DFT results

Y2FePt4Si3 (P-4m2) by HSE06 -> computed bandgap 0.00 eV
FrCaPS4 (P21/m) by r2SCAN+rVV10 -> E_form -1.35 eV per atom